DFT results

We ran DFT-r2SCAN on Cr2B (I4/mcm) and found that its G is 205 GPa and its modulus of elasticity is 506 GPa. When monoclinic Mg2As2O7 (No. 14) is calculated with DFT-r2SCAN, the EST (hole) is 1.04 eV and the single-particle level of the hole polaron measured from the VBM is 2.36 eV. We ran DFT-r2SCAN on Fe2AlB4 (Immm) and found that its calculated bandgap is 0.00 eV. We ran DFT-r2SCAN on LiBaAl3N4 (I4/m) and found that its net spin moment is 0.00 Bohr magnetons per atom. When Nb2O5 (P4/n) is calculated with DFT-r2SCAN, the net spin moment is 0.00 Bohr magnetons per atom. We ran the study of a defect (r2SCAN, against HSE06's band edges) on Cu on Li's site in LiAlSi2As4 (I-4) and found that its defect formation energy at mid-gap under the most favorable growth conditions is -0.15 eV. We ran DD-r2SCANH with spin-orbit coupling on Zn4Ta2O9 (P-3c1) and found that its calculated bandgap is 5.63 eV. We ran DFT-r2SCAN on rhombohedral Sc6Ni15Si7 (No. 160) and found that its B0 is 165 GPa. We ran r2SCAN+rVV10 on hexagonal K2Ca3Rh9P7 (No. 174) and found that its mean atomic volume is 17.9 Å³/atom. We ran r2SCAN+U on scheelite-type ScVO4 and found that its G is 52 GPa and its modulus of elasticity is 141 GPa. When monoclinic Na15AuMo8O32 (No. 12) is calculated with DFT-r2SCAN, the formation energy is -2.15 eV atom⁻¹. When the rhombohedral PbSnTe2 (10-14) surface (No. 166) is calculated with band alignment in G0W0 (on r2SCAN's bands) (remark: about 0.5 eV less on a face of like energy), the E_vac − E_VBM at the G0W0 level is 4.89 eV and the G0W0 electron affinity of the most stable surface is 4.21 eV. When orthorhombic As2S9 (No. 20) is calculated with r2SCAN+rVV10, the minimum energy separation to the next conduction band for states near the CBM is 0.00 eV, the electron effective mass in the lightest direction is 0.75 m₀, the effective electron mass mn* in the direction of largest mass is 1.62 m₀, the energy of the lowest opposite-spin conduction state above the conduction band minimum is 0.00 eV, the energy separation to the next conduction band at the CBM is 0.15 eV and the smallest energy separation to the next band among states near the valence band maximum is 0.00 eV. When monoclinic RhTaO4 (No. 13) is calculated with DFT-r2SCAN, the net spin moment is 0.00 Bohr magnetons per atom. We ran HSE06 (on a learned potential's structures, which DFT didn't relax again where its forces were small, with any size correction from that potential's own relaxations, and in HSE06's lattice) on rhombohedral GaAl2RhO6 (No. 146) (ion: Cu, by: interstitial, directions: 1) and found that its HSE06 migration barrier of interstitial Cu along the lowest-energy path is 1.53 eV. When rhombohedral Cu7GaAl6O14 (No. 148) is calculated with DFT-r2SCAN, the B0 is 186 GPa. We ran DFT-HSE06 on monoclinic Ca7Mn16BeAs16 (No. 8) and found that its D_calc is 4.45 g/cm3 and its energy above the convex hull of competing phases is 30 meV/atom. When trigonal Dy4Be3Al3As9 (No. 164) is calculated with DFT-r2SCAN, the mean atomic volume is 21.9 Å³/atom. We ran r2SCAN+rVV10 on tetragonal Cd4Te2SeS (No. 82) and found that its net spin moment is 0.00 Bohr magnetons per atom. We ran DFT-r2SCAN on cubic Co2WAl (No. 225) and found that its D_calc is 10.83 g/cm3, its energy above the convex hull of competing phases is 75 meV/atom, its E_coh per atom is 5.45 eV atom⁻¹ and its electronic density of states at the Fermi level N(EF) is 0.44 per eV per atom. When cubic Ti3ON3 (No. 217) is calculated with DFT-r2SCAN, the G is 125 GPa and the modulus of elasticity is 304 GPa. When triclinic Mg11Zn4TiS16 (No. 1) is calculated with DFT-r2SCAN (remark: the magnetic order is undecided), the net spin moment is 0.06 Bohr magnetons per atom. When trigonal LiB24N24 (No. 162) is calculated with DFT-HSE06, the calculated bandgap is 1.13 eV. We ran r2SCAN+rVV10 on the trigonal Ba5O4F2 (0001) surface (No. 164) and found that its surface energy per unit area is 0.40 J m-2.